DFT results

Crystal & Space group & Case & Theory & Mean atomic volume [A^3/atom] \\
\hline
Ba2CuCrF8 & Fmmm & - & DFT (PBE) & 17.4 \\
GeSiSn & Pmm2, No. 25 & -0.75% [001] uniaxial strain & GFN1-xTB (tight binding) & 25.9 \\